First-principles data

With r2SCAN+rVV10, we obtain for a freestanding (011)-oriented Hf<sub>0.5</sub>Zr<sub>0.5</sub>O<sub>2</sub> thin film 8 cation layers thick, cut from the ferroelectric orthorhombic Pca2_1 phase (polar axis c, Hf and Zr in alternate planes, with 1 H2O taken up on each face and 1 × (H⁺ taken off on the positive face and H⁺ added on the negative face) per 37 Å² cell) (remark: not checked against measurements) an interplanar spacing of cation planes 7 and 8, indexed from the surface the polarization points toward of 1.645 Å.

With r2SCAN+rVV10, we obtain for a freestanding (011)-oriented HfO<sub>2</sub> thin film 8 cation layers thick, cut from the ferroelectric orthorhombic Pca2_1 phase (polar axis c, with 5 H2O taken up on each face per 37 Å² cell) (remark: not checked against measurements) an interplanar spacing of cation planes 7 and 8, indexed from the surface the polarization points toward of 1.789 Å.

Calculations on a freestanding (011)-oriented ZrO<sub>2</sub> thin film 8 cation layers thick, cut from the ferroelectric orthorhombic Pca2_1 phase (polar axis c, with 3 H2O taken up on each face and 1 × (H⁺ taken off on the positive face and H⁺ added on the negative face) per 38 Å² cell) with r2SCAN+rVV10 (remark: not checked against measurements) yield an interplanar spacing of cation planes 7 and 8, indexed from the surface the polarization points toward of 1.716 Å.